ordered Zr0.25Ti0.75Si in Cmc2_1, (100) biaxial strain, ε = -3% by PET-OMat-S (machine-learned potential) => E(ε) − E(0) 24.70 meV/atom, avg. in-plane stress (+ = tension) -8.582 GPa
Ga3In4PAs6 in R3m, -1% [0001] uniaxial strain by PBEsol => E(ε) − E(0) 0.841 meV/atom, uniaxial stress σ (positive in tension) -1.043 GPa
NbW2Mo3 in C2/m, +1.6% biaxial strain in the (001) plane, other dimensions held by PET-MAD-S 1.6 (machine-learned potential) => E(ε) − E(0) 11.16 meV/atom, avg. in-plane stress (+ = tension) 6.796 GPa
Ga2AlP3 in P3m1, +2.4% biaxial strain in the (0001) plane, other dimensions held by GFN1-xTB (tight binding) => E(ε) − E(0) 12.73 meV/atom, avg. in-plane stress (+ = tension) 3.632 GPa
LaYAl2O6 in R32, -2.4% uniaxial strain along [0001] by PBE => E(ε) − E(0) 6.774 meV/atom, uniaxial stress σ (positive in tension) -8.353 GPa
rhombohedral Sb in R-3m, +2% biaxial strain in the (0001) plane by SCAN => E(ε) − E(0) 7.869 meV/atom, avg. in-plane stress (+ = tension) 2.056 GPa
NiCoRu2Si8 in Cm, -1% [010] uniaxial strain by PET-OMat-S (machine-learned potential) => E(ε) − E(0) 0.673 meV/atom, uniaxial stress σ (positive in tension) -1.538 GPa
greenockite (cadmium sulphide), (0001) biaxial strain, ε = -1% by MACE-MPA-0 (machine-learned potential) => E(ε) − E(0) 1.445 meV/atom, avg. in-plane stress (+ = tension) -0.890 GPa
SnPbSe2 in R-3m, +2.4% [11-20] uniaxial strain by r²SCAN => E(ε) − E(0) 3.041 meV/atom, uniaxial stress σ (positive in tension) 1.426 GPa
NbTaO5 in Pmn2_1, +3% equibiaxial strain in (001), other strain components zero by LDA (remark: doubtful) => E(ε) − E(0) 30.01 meV/atom
Ru2TaTi in P4/mmm, (001) biaxial strain, ε = +1% by PET-MAD-S 1.6 (machine-learned potential) => E(ε) − E(0) 2.329 meV/atom, avg. in-plane stress (+ = tension) 2.466 GPa
brookite titanium dioxide in Pbca, (010) biaxial strain, ε = +0.8% by rigid-ion Morse (force field) => E(ε) − E(0) 1.545 meV/atom, avg. in-plane stress (+ = tension) 2.836 GPa